DFT results

*CHCHC(O)CHC + *O → *CCHC(O)CHC + *OH on Ru(0001)
functional: harmonic transition-state theory on rev-vdW-DF2
remark: this method missed its lab check on barriers
log10(kf/s⁻¹) at 200 °C, per site at unit coverages: -1.4
log10(kf/s⁻¹) at 300 °C, per site at unit coverages: 1.2
log10(kf/s⁻¹) at 400 °C, per site at unit coverages: 3.1
log10 of the reverse rate coefficient in s⁻¹ per surface site at 300 °C, for unit coverages of the reacting species: 4.7

the reaction CH4* → CH3* + H* on Mo(111)
functional: harmonic transition-state theory on rev-vdW-DF2
remark: this method missed its lab check on barriers
log10 of the rate constant of the forward reaction in s⁻¹ at 200 °C: 6.2
log10 of the rate constant of the forward reaction in s⁻¹ at 300 °C: 7.1
log10 of the rate constant of the forward reaction in s⁻¹ at 400 °C: 7.8
log10 of the reverse rate coefficient in s⁻¹ per surface site at 300 °C, for unit coverages of the reacting species: 5.0
log10 of the reactive sticking probability at 300 °C: -4.4